Simulation summary

an isolated pair of neutral Ru and Bi atoms, lowest electronic state found, relative to the separate atoms | scalar-relativistic CCSD(T) (remark: not checked against measurements; lacks spin-orbit coupling, which matters here) | interaction energy at a separation of 1.2 Å: 134.5 eV | interaction energy at a separation of 1.4 Å: 57.77 eV | interaction energy at a separation of 1.8 Å: 7.744 eV | interaction energy at a separation of 2 Å: 1.324 eV | interaction energy at a separation of 2.2 Å: -1.127 eV | interaction energy at a separation of 2.4 Å: -1.786 eV